First-principles data

Q: What does DFT-PBEsol give for IrRuSr₄O₈ in C2/m (under biaxial strain of -2% in the (010) plane) (remark: doubtful)?
A: The largest on-site spin moment is 0.594 Bohr magnetons.

Q: What does MACE-MPA-0 (machine-learned potential) give for SnPbSTe in R3m ((0001) plane strained biaxially by -1.5%, remaining dimensions unchanged)?
A: The strain energy is 3.508 meV/atom and the average in-plane stress (tensile positive) is -1.262 GPa.

Task: estimate the optB88-vdW result for CdCaPF in P4/nmm.
Answer: elastic stiffness constant C33 82.99 GPa, elastic stiffness constant C44 24.09 GPa, Poisson's ratio from the Hill-averaged bulk and shear moduli 0.298, longitudinal sound velocity vl (polycrystalline) 4.763 km/s, shear sound speed (polycrystalline) 2.554 km/s and Debye temperature (elastic) 320.5 K

Task: estimate the DFT (LDA) result for VB in Fm3̄m.
Answer: theoretical density 5.482 g/cm3, avg. NN distance rNN 2.107 Å, lattice parameter a 4.214 Å and mean distance between the boron site and the 6 closest atoms 2.107 Å
In experiments on VB (CrB type, Cmcm), the density is 5.44 g/cm³ (pycnometry).

Task: estimate the LDA (VWN) result for alpha-Ge (remark: doubtful).
Answer: DOS near EF (about ±0.2 eV) 0.025 states/eV per atom

Task: estimate the DFT-PBEsol result for Al₂AgCo in P4/mmm.
Answer: E_f -0.4 eV per atom

Q: What does DFT-PBE give for NiCoGeSi in Pm (-0.8% uniaxial deformation along [100])?
A: The volume is 13 Å3/atom.

Q: What does DFT (LDA) give for orthorhombic GeS in Pnma ((100) plane strained biaxially by -1.5%, remaining dimensions unchanged)?
A: The calculated VBM–CBM gap is 0.7 eV.
When unstrained GeS (Pnma) is measured, the band gap is 1.6 eV.

Task: estimate the DFT-PBEsol result for Co₃RuSi₈ in C2/m (at 4.5 GPa).
Answer: lattice parameter a 12.54 Å, lattice parameter b 3.757 Å, c 6.615 Å, theoretical density 5.408 g/cm3 and avg. NN distance rNN 2.293 Å

Task: estimate the DFT (r2SCAN) result for face-centered cubic Au.
Answer: DOS near EF (about ±0.2 eV) 0.271 states/eV per atom, Fermi-surface average of vF 14.21 10⁵ m/s, Voigt–Reuss–Hill shear modulus 18.77 GPa, Hill-averaged Young's modulus 54.12 GPa, elastic stiffness constant C11 169.6 GPa and elastic stiffness constant C12 147.2 GPa
As measured, it has a shear modulus of 28 GPa (hard), a Young's modulus of 74.5 GPa (polycrystal, cast), a C11 of 186 GPa (fcc, single crystal, 298 K) and a C12 of 157 GPa (fcc, single crystal, 298 K).

Task: estimate the DFT (LDA) result for SnCdO₂ in Cmc2₁.
Answer: calculated minimum direct energy gap 1.199 eV

Q: What does SCAN give for ZrHf₂CN in R3m?
A: The volume is 15 Å3/atom.